compound	symmetry	system	functional	remark	result	observed
GaSeCl	Pmmn	-	r2SCAN50	-	onset energy of strong light absorption (abs. coeff. 10/μm) 5.395 eV; reflectance R at λ = 589 nm 15.03 %; index of refraction at 589 nm 2.266; optical constant k at λ = 589 nm 0.000; index of refraction at 193 nm 3.319; optical constant k at λ = 193 nm 1.182	-
CsCaSbCl6	P312	+1% biaxial strain in the (0001) plane	MGGAC	-	onset energy of strong light absorption (abs. coeff. 10/μm) 4.183 eV; reflectance R at λ = 589 nm 7.676 %; index of refraction at 589 nm 1.766; optical constant k at λ = 589 nm 0.000; index of refraction at 193 nm 1.990; optical constant k at λ = 193 nm 0.603	-
ordered Cs2SnCl2I0.5Br1.5	Amm2	-	rSCAN	doubtful: the k-mesh, or the interpolation on it, may be too coarse	onset energy of strong light absorption (abs. coeff. 10/μm) 2.084 eV; reflectance R at λ = 589 nm 18.84 %; index of refraction at 589 nm 2.404; optical constant k at λ = 589 nm 0.511	-
ordered MgS0.25Se0.5Te0.25	Ama2	-	evGW@r2SCAN	-	onset energy of strong light absorption (abs. coeff. 10/μm) 5.580 eV; reflectance R at λ = 589 nm 11.99 %; index of refraction at 589 nm 2.059; optical constant k at λ = 589 nm 0.000; index of refraction at 193 nm 3.286; optical constant k at λ = 193 nm 0.836	-
Al3B3N3SbP2	P31m	+0.75% biaxial strain in the (0001) plane	evGW0@PBEsol	-	onset energy of strong light absorption (abs. coeff. 10/μm) 3.321 eV; reflectance R at λ = 589 nm 24.00 %; index of refraction at 589 nm 2.920; optical constant k at λ = 589 nm 0.053; index of refraction at 193 nm 2.461; optical constant k at λ = 193 nm 1.695	-
zinc metasilicate	Cmcm	-	HSE06 hybrid DFT	-	onset energy of strong light absorption (abs. coeff. 10/μm) 6.342 eV; reflectance R at λ = 589 nm 9.078 %; index of refraction at 589 nm 1.863; optical constant k at λ = 589 nm 0.000; index of refraction at 193 nm 2.141; optical constant k at λ = 193 nm 0.164	ZnSiO3 (amorphous): refractive index 1.65 (at 589 nm)
CsCl-type strontium monotelluride	Pm-3m	at 2 GPa	M06-SX	-	onset energy of strong light absorption (abs. coeff. 10/μm) 2.564 eV; reflectance R at λ = 589 nm 23.52 %; index of refraction at 589 nm 2.883; optical constant k at λ = 589 nm 0.021; index of refraction at 193 nm 1.927; optical constant k at λ = 193 nm 2.376	SrTe (Fm-3m) at ambient pressure: refractive index 2.408 (at 589 nm)
ordered Al2Te0.5Se2.5	C2	-	GW (G0W0 from HSE06)	-	onset energy of strong light absorption (abs. coeff. 10/μm) 3.455 eV; reflectance R at λ = 589 nm 28.21 %; index of refraction at 589 nm 3.266; optical constant k at λ = 589 nm 0.003; index of refraction at 193 nm 2.925; optical constant k at λ = 193 nm 2.724	-
GeSiO3	Pm-3m	-	QSGW	-	onset energy of strong light absorption (abs. coeff. 10/μm) 4.172 eV; reflectance R at λ = 589 nm 17.15 %; index of refraction at 589 nm 2.414; optical constant k at λ = 589 nm 0.000; index of refraction at 193 nm 3.186; optical constant k at λ = 193 nm 1.637	-
Ga2Al4P5As	P3m1	-	DD-RSH-CAM	-	onset energy of strong light absorption (abs. coeff. 10/μm) 3.722 eV; reflectance R at λ = 589 nm 24.74 %; index of refraction at 589 nm 2.979; optical constant k at λ = 589 nm 0.000; index of refraction at 193 nm 2.340; optical constant k at λ = 193 nm 2.902	-
ordered AuTe0.25Se0.25S1.5	P1	on the lattice of Ag4TeSeS6	r2SCAN meta-GGA	-	onset energy of strong light absorption (abs. coeff. 10/μm) 1.628 eV; reflectance R at λ = 589 nm 35.24 %; index of refraction at 589 nm 3.555; optical constant k at λ = 589 nm 1.100; index of refraction at 193 nm 1.705; optical constant k at λ = 193 nm 1.730	-
ordered Al0.75In0.25N	Pm-3m	-	DFT (PBEsol)	-	onset energy of strong light absorption (abs. coeff. 10/μm) 4.255 eV; reflectance R at λ = 589 nm 19.57 %; index of refraction at 589 nm 2.587; optical constant k at λ = 589 nm 0.000; index of refraction at 193 nm 3.503; optical constant k at λ = 193 nm 1.413	-